At the r2SCAN+rVV10 with HSE06 band edges level, half-Heusler LiAlSi(110) covered by monoclinic ZrS₃(001) shows a barrier height for holes going from ZrS₃ to LiAlSi of -1.35 eV and a barrier height for electrons going from LiAlSi to ZrS₃ of 0.157 eV.
At the r2SCAN+rVV10 with HSE06 band edges level, cubic VFeSb(110) covered by cubic GaN(110) shows a barrier height for holes going from GaN to VFeSb of -1.49 eV and a barrier height for electrons going from VFeSb to GaN of 0.0650 eV.
At the r2SCAN+rVV10 with HSE06 band edges level, orthorhombic CaZrO₃(010) covered by tetragonal ZnGeAs₂(100) shows a barrier height for holes going from ZnGeAs₂ to CaZrO₃ of 3.07 eV and a barrier height for electrons going from CaZrO₃ to ZnGeAs₂ of -1.54 eV.
At the r2SCAN+rVV10 with HSE06 band edges level, P63/mmc MoSe2(0001) on P43212 SiO2(100) shows a barrier height for holes going from MoSe₂ to SiO₂ of 2.97 eV and a barrier height for electrons going from SiO₂ to MoSe₂ of -3.22 eV.
According to r2SCAN+rVV10 with HSE06 band edges, cubic GeTe(111) covered by rhombohedral RbNdSe₂(0001) (remark: 4f levels left out) has a barrier height for holes going from RbNdSe₂ to GeTe of -0.303 eV and a barrier height for electrons going from GeTe to RbNdSe₂ of 1.92 eV.
At the r2SCAN+rVV10 with HSE06 band edges level, rhombohedral NaN₃(011̄2) covered by polar orthorhombic ZrO₂(100) shows a barrier height for holes going from ZrO₂ to NaN₃ of -1.09 eV and a barrier height for electrons going from NaN₃ to ZrO₂ of -0.822 eV.
At the r2SCAN+rVV10 with HSE06 band edges level, hexagonal WSe₂(0001) covered by cubic HgF₂(111) shows a barrier height for holes going from HgF₂ to WSe₂ of -2.41 eV and a barrier height for electrons going from WSe₂ to HgF₂ of -1.34 eV.
At the r2SCAN+rVV10 with HSE06 band edges level, I4/mmm Ba2ZnN2(110) on I-42d ZnSnP2(101) shows a barrier height for holes going from Ba₂ZnN₂ to ZnSnP₂ of -0.548 eV and a barrier height for electrons going from ZnSnP₂ to Ba₂ZnN₂ of -1.08 eV.
At the r2SCAN+rVV10 with HSE06 band edges level, rhombohedral SnSb₂Te₄(0001) covered by cubic SrN₂O₆(110) shows a barrier height for holes going from SrN₂O₆ to SnSb₂Te₄ of -4.09 eV and a barrier height for electrons going from SnSb₂Te₄ to SrN₂O₆ of 1.48 eV.
At the r2SCAN+rVV10 with HSE06 band edges level, Amm2 BaTiO3(100) on Fm-3m BaS(100) shows a barrier height for holes going from BaTiO₃ to BaS of -1.46 eV and a barrier height for electrons going from BaS to BaTiO₃ of -1.01 eV.
At the r2SCAN+rVV10 with HSE06 band edges level, Fm-3m NaBr(100) on I-42d ZnSnSb2(100) shows a barrier height for holes going from NaBr to ZnSnSb₂ of -2.37 eV and a barrier height for electrons going from ZnSnSb₂ to NaBr of 2.61 eV.
According to r2SCAN+rVV10 with HSE06 band edges, hexagonal MoTe₂(0001) covered by monoclinic Te₂O₅(101̄) has a barrier height for holes going from Te₂O₅ to MoTe₂ of -2.88 eV and a barrier height for electrons going from MoTe₂ to Te₂O₅ of -0.754 eV.